G0W0@ωB97X-D3(BJ)//ωB97X-D3(BJ) run on gaseous SiHF2Br, name: bromodifluorosilane (remark: not checked against measurements) finished: BE of occupied level 9 (levels counted from the highest, degeneracies grouped) = 20.1 eV, BE of occupied level 10 (levels counted from the highest, degeneracies grouped) = 25.1 eV, BE of occupied level 11 (levels counted from the highest, degeneracies grouped) = 38.2 eV
G0W0@ωB97X-D3(BJ)//ωB97X-D3(BJ) run on gaseous SiEtCl, name: chloro(ethyl)silicon (remark: not checked against measurements) finished: BE of occupied level 9 (levels counted from the highest, degeneracies grouped) = 20.8 eV, BE of occupied level 10 (levels counted from the highest, degeneracies grouped) = 24.4 eV, BE of occupied level 11 (levels counted from the highest, degeneracies grouped) = 25.1 eV
G0W0@ωB97X-D3(BJ)//ωB97X-D3(BJ) run on gaseous ICl3, name: iodine trichloride (remark: not checked against measurements) finished: BE of occupied level 9 (levels counted from the highest, degeneracies grouped) = 22.3 eV, BE of occupied level 10 (levels counted from the highest, degeneracies grouped) = 25.0 eV, BE of occupied level 11 (levels counted from the highest, degeneracies grouped) = 27.7 eV
G0W0@ωB97X-D3(BJ)//ωB97X-D3(BJ) run on gaseous C2F5CN, name: pentafluoropropionitrile (remark: not checked against measurements) finished: BE of occupied level 9 (levels counted from the highest, degeneracies grouped) = 20.7 eV, BE of occupied level 10 (levels counted from the highest, degeneracies grouped) = 21.1 eV, BE of occupied level 11 (levels counted from the highest, degeneracies grouped) = 21.8 eV, BE of occupied level 12 (levels counted from the highest, degeneracies grouped) = 22.4 eV, BE of occupied level 13 (levels counted from the highest, degeneracies grouped) = 24.4 eV, BE of occupied level 14 (levels counted from the highest, degeneracies grouped) = 27.1 eV